Calculated properties

CdMnSiO5 (C2/c) by DFT-r2SCAN → volume 11 Å³/atom
trigonal magnesium gallium selenide (Mg2Ga2Se5) (P-3m1) by r2SCAN+rVV10 → computed band gap 0.9 eV
orthorhombic barium nickel oxide (BaNiO2) (Pnma) by the study of doping limits (r2SCAN+rVV10, against HSE06's band edges) → n-type doping limit below the conduction-band bottom 0.93 eV
orthorhombic ZrSnSeS2 (Pnma) by r2SCAN+rVV10 → formation energy -1.3 eV/atom
orthorhombic KYGeS3 (Pnma) by r2SCAN+rVV10 → volume 25 Å³/atom
trigonal calcium neodymium vanadium oxide (Ca4NdV3O13) (P-3) by r2SCAN+U → shear modulus 34 GPa, Young's modulus 88 GPa
orthorhombic Mn-Fe-Rh-Sn compound Mn2FeRh4Sn (Pmmn) by DFT-r2SCAN → bulk modulus 192 GPa
Pb21CoV7O32(PO4)6 (R3) by r2SCAN+rVV10 → density 7.53 g/cm³, energy above competing phases 27 meV/atom
triclinic NaAcMg4Zn12N12 (P1) by r2SCANh → computed band gap 0.9 eV
tetragonal strontium platinum boride (Sr2Pt5B2) (P4/mmm), (001) facet by DFT (LDA) → surface energy 1.0 J/m2
rhombohedral Sc5Pd4Pt5ZnSn4 (R3m) by DFT-r2SCAN → magnetic moment 0.0 μB/atom
Zr4N5 (R-3m) by DFT-r2SCAN → bulk modulus 222 GPa
tetragonal KNa3Ge12P12 (P4/m) by r2SCAN+rVV10 → formation energy -0.2 eV/atom
Sr3Ir8Ge7Si (Amm2) by DFT-r2SCAN → formation energy -0.6 eV/atom
tetragonal chromium tantalate (P-42_1m) by DFT-r2SCAN → formation energy -2.8 eV/atom
cubic tungsten cobalt carbide (W3Co2C) (P4_132), isolated Cu solute atom by DFT-r2SCAN → heat of solution of Cu -0.05 eV, heat of solution of Cu at saturation -0.05 eV, change of volume by one atom of Cu 1.0 Å³, excess of the heat at saturation over that from the element 0.00 eV